{"formula": "polar orthorhombic ZrO2", "case": "Gd substituting for Zr", "xc": "r²SCAN with HSE06 band edges + a polaron self-interaction correction", "remark": "a charge may not be stable; this method missed its lab check on levels", "0–0 transition energy for electron capture starting from charge state 0 [eV]": 4.77, "E_rel (e⁻ capture at q = 0) [eV]": 1.08, "⟨ħω⟩ (e⁻ capture, initial q = 0) [meV]": 55, "lower bound on the Huang–Rhys factor S for electron capture in charge state 0": 19.6, "classical barrier for nonradiative electron capture in the 0 charge state [eV]": 3.16, "emission FWHM at 300 K for electron capture in charge state 0 [eV]": 0.65}
{"formula": "clean Mo(110) compared with amorphous SiO2 with an OH density of 4.1 nm⁻²", "case": "initial uptake of MoCl5 after the inhibitor 1,3-dimethylimidazol-2-ylidene (100 Pa; a full layer wherever it stays), precursor pressure of 10 Pa", "xc": "transition-state theory on rev-vdW-DF2//r²SCAN+rVV10 (no better than guessing on published processes)", "remark": "this method missed its lab check on sticking probabilities; first steps on ideal surfaces, not a film's selectivity; one patch of a glass that a learned potential made; the limits are for a further step that takes 1 s or no time; the slab has a lower form; this approach missed its lab check on selectivity; uptake on Mo(110) may be too high; uptake on SiO2 may be too low", "log10 uptake-rate ratio, Mo(110) over SiO2, at 550 °C (lower bound)": -3.4, "maximum log10 ratio of uptake rates, Mo(110) over SiO2, at 550 °C (upper bound)": 2.8}